Calculated properties

- In-Ga-Zn oxide (amorphous, 1:3:6 metal atomic ratio), Zn atom (bonded to 4 O; 3.67 Å from the defect) (the higher in coupling of 2 such) at interstitial H (charge -1; as H on metal; nearest metals Zn at 1.7 Å, Zn at 1.9 Å, Zn at 2.0 Å, Zn at 3.1 Å and Zn at 3.4 Å): HSE06 on r2SCAN geometries (remark: such values missed their lab check; a learned potential made the glass; usually not the lowest form at this charge; includes a lasting rearrangement of the glass) QCC C_Q for Zn-67 19.2 MHz
- amorphous oxide of In and Zn in the atomic ratio 1:2, Zn atom (bonded to 4 O; 3.42 Å from the defect) (the lower in coupling of 2 such) at an O vacancy holding one H (charge -1; as H on metal; the missing O was bonded to 4 Zn; nearest metals Zn at 1.8 Å, Zn at 1.8 Å, Zn at 2.0 Å, Zn at 2.1 Å and Zn at 2.9 Å): r2SCAN (remark: such values missed their lab check; a learned potential made the glass; it may ionize in a larger cell; metals trap two of the electrons, and in HSE06 such forms are almost never as stable as charge +1) QCC C_Q for Zn-67 -22.2 MHz, EFG asymmetry parameter η 0.17